| Formula | Space group | Case | Method | Remark | Surface energy [J/m²] |
|---|---|---|---|---|---|
| intermetallic YMg4Pd | Pmma, #51 | (100) slab | r2SCAN | - | 1.0 |
| thallium indium gallium selenide (TlIn2GaSe4) | I222, #23 | (010) slab | r2SCAN+rVV10 | - | 0.3 |
| gallium bismuth arsenide (Ga2BiAs) | I-42d, #122 | (001) slab | r2SCAN+rVV10 | - | 0.8 |
| Y2Ir3Si | R-3m | (01-15) surface | r2SCAN | - | 1.8 |
| intermetallic Cu2HfGa | Fm-3m, #225 | (110) slab | r2SCAN | - | 1.6 |
| intermetallic Sc4CoPt | I422, #97 | (111) slab | r2SCAN | - | 1.4 |
| silver copper aluminum sulfide (AgCuAl2S4) | I-4, #82 | (110) slab | r2SCAN | - | 0.8 |
| OsSbTe | P21/c, #14 | (100) slab | r2SCAN+rVV10 | - | 1.4 |
| β-diniobium carbide | P-31m, #162 | (10-11) slab | r2SCAN | - | 2.8 |
| intermetallic NiPdSn4 | P4/mmm, #123 | (201) slab, treated as non-magnetic | r2SCAN | - | 0.7 |
| CsDyBeTe3 | Cmcm | (130) surface | r2SCAN+rVV10 | - | 0.3 |
| copper magnesium oxide (CuMg4O5) | I4/mmm, #139 | (001) slab | r2SCAN | - | 1.0 |
| Pd3AgBi | P21/m | (101) surface | r2SCAN+rVV10 | - | 1.3 |
| dysprosium nickel silicide (DyNi6Si4) | P-6m2, #187 | (10-11) slab, treated as non-magnetic | r2SCAN | - | 1.9 |
| SrSc2O4 | Pnma | (101) surface | r2SCAN | - | 1.5 |
| NdCd12 | I4/mmm | (321) surface | r2SCAN | - | 0.7 |
| cesium rubidium oxide (Cs2Rb2O) | Pbam, #55 | (010) slab | r2SCAN+rVV10 | - | 0.1 |
| Cu2CdGeSe2S2 | C2, #5 | (100) slab | r2SCAN | may be polar | 0.9 |
| hafnium titanium carbide (Hf2Ti3C4) | C2/m, #12 | (101) slab | r2SCAN | - | 2.1 |
| defect chalcopyrite ZnGa2Te4 | I-4 | (102) surface | r2SCAN+rVV10 | - | 0.5 |
| ScCrO3 | Pnma | (021) surface | r2SCAN+U | - | 1.9 |
| ScCo | Pm-3m | (110) surface | r2SCAN | - | 2.0 |
| Y2CH | R-3m, #166 | (0001) slab | PBEsol | - | 0.8 |
| Hf3C2O | C2/m, #12 | (20-3) slab | r2SCAN | - | 2.0 |